formula & system & method & remark & result \\
\hline
clean GaN(10-10) & neutral Be atom on Ga's site, 1.32 nm² cell & r2SCAN+rVV10 & a carrier lies partly on the slab's underside & mean bond distance from Be in the top atomic layer to neighbouring host atoms 1.68 Å; mean Be–host bond length with Be one atomic layer below the topmost layer 1.78 Å; average Be–host bond length for Be in the third atomic layer 1.82 Å; mean length of the Be atom's bonds to the host (in the fourth atomic layer) 1.81 Å; average bond length between a Be atom in the sixth atomic layer and its host neighbors 1.82 Å \\
bare InN(10-10) surface & reaction Be (adatom) + In (top layer) → Be (top layer) + In (adatom) (incorporation of an adatom), 1.61 nm² cell & r2SCAN+rVV10 & a carrier lies partly on the slab's underside & mean length of the bonds between the beryllium adatom and neighbouring substrate atoms 1.59 Å; average Be–host bond length for Be in the top layer 1.71 Å \\